{"formula": "YSc₆InN₈", "sg": "C2/m, monoclinic", "case": "(001)-plane biaxial strain: +3%, cell clamped out of plane", "xc": "PBEsol", "electron effective mass [m_e]": 0.27}
{"formula": "Ca₃In₃Sn₂VO₁₄", "sg": "P321, trigonal", "xc": "r2SCAN", "remark": "doubtful", "electron effective mass [m_e]": 1.19}
{"formula": "YTaN₂O", "sg": "P4mm, tetragonal", "xc": "HSE06", "electron effective mass [m_e]": 0.30}
{"formula": "Al₆Te₂Se₃S", "sg": "P3m1, trigonal", "xc": "r²SCAN+D3(BJ)", "electron effective mass [m_e]": 0.44}
{"formula": "Sc₂Si₄O₁₁", "sg": "P1̄, triclinic", "case": "P = 3 GPa", "xc": "MGGAC", "electron effective mass [m_e]": 1.59}
{"formula": "C10H4Br2N4S4", "sg": "P21/c", "case": "at 2 GPa", "xc": "r²SCAN+D3(BJ)", "electron effective mass [m_e]": 1.55}
{"formula": "MgCd2Hg2S5", "sg": "R3m", "case": "at 8 GPa", "xc": "r2SCAN", "electron effective mass [m_e]": 0.13}
{"formula": "Y₃Ta₂N₅O₂", "sg": "I4/mmm, tetragonal", "xc": "EV93", "electron effective mass [m_e]": 0.16}
{"formula": "AgBi3O6", "sg": "P2/m", "case": "on the lattice of CuBi3O6", "xc": "MGGAC", "remark": "doubtful", "electron effective mass [m_e]": 1.25}
{"formula": "Ga₂Al₂PAs₃", "sg": "P3m1, trigonal", "xc": "SCAN", "remark": "doubtful", "electron effective mass [m_e]": 0.32}
{"formula": "CuAlTe2", "sg": "I-42d", "case": "-1.6% uniaxial strain along [100]", "xc": "PBEsol", "electron effective mass [m_e]": 0.10}
{"formula": "C₄H₂₁NO₆", "sg": "P2₁/m, monoclinic", "case": "P = 0.5 GPa", "xc": "LDA", "remark": "doubtful: the cell isn't fully relaxed", "electron effective mass [m_e]": 1.87}
{"formula": "Na2TlInI4", "sg": "Imma", "xc": "SCAN", "electron effective mass [m_e]": 0.47}
{"formula": "RbLi₂BrCl₂", "sg": "Immm, orthorhombic", "case": "+0.8% [010] uniaxial strain", "xc": "LDA", "electron effective mass [m_e]": 0.38}
{"formula": "beta-Ge₃N₄", "sg": "P6₃/m, hexagonal", "xc": "r2SCAN", "electron effective mass [m_e]": 0.25}
{"formula": "Sn2Ta2O7", "sg": "C2/m", "xc": "LAK", "electron effective mass [m_e]": 1.16}
{"formula": "LiGeBiTe₃", "sg": "P3m1, trigonal", "xc": "LDA", "remark": "doubtful", "electron effective mass [m_e]": 0.24}
{"formula": "calcite-type FeBO3", "sg": "R-3c", "xc": "PBEsol", "remark": "doubtful", "electron effective mass [m_e]": 1.72}
{"formula": "NaHg₂GaS₄", "sg": "I4̄2m, tetragonal", "case": "biaxially strained by +1.5% in the (001) plane", "xc": "SOGGA", "electron effective mass [m_e]": 0.11}
{"formula": "CaSrSc₄O₈", "sg": "P3̄1m, trigonal", "xc": "r2SCAN", "electron effective mass [m_e]": 0.47}
{"formula": "C₁₀H₈N₆", "sg": "P2₁/c, monoclinic", "case": "+3.38% shear, axes [100] and [010]", "xc": "rVV10", "electron effective mass [m_e]": 3.23}
{"formula": "SrTl₂Se₂O₈", "sg": "R3̄m, rhombohedral", "xc": "r2SCAN", "electron effective mass [m_e]": 0.65}
{"formula": "Zr₃TiO₈", "sg": "P4̄3m, cubic", "case": "(001)-plane biaxial strain: +2.4%, cell clamped out of plane", "xc": "MN15-L", "electron effective mass [m_e]": 2.05}
{"formula": "Mg₂GeSiP₄", "sg": "I4̄, tetragonal", "xc": "PBEsol", "remark": "doubtful", "electron effective mass [m_e]": 0.40}